DFT results

Formula & Space group & System & Method & Remark & Site-projected net spin of p character (PAW sphere) [electrons] \\
\hline
HfO$_2$ & No. 29 & Mg-Ti pair ($\mathrm{Mg_{Hf}}$–$\mathrm{Ti_{Hf}}$), charge -1, spin 1/2, about C1 symmetry, nucleus: O with 1 Mg at 2.08 Å and 2 Hf at 2.24 to 2.25 Å, with the most spin & hybrid DFT (HSE06) & this charge is never the stable one; the electron may be partly the host's own & 0.678 \\